Simulation summary

Li2AgPSeS3 [Cm] / HSE06 (remark: doubtful: it includes the strain energy of another functional's geometry) / excess enthalpy over a mechanical mixture of I-42m Li2AgPS4 and I-42m Li2AgPSe4 2.485 meV per atom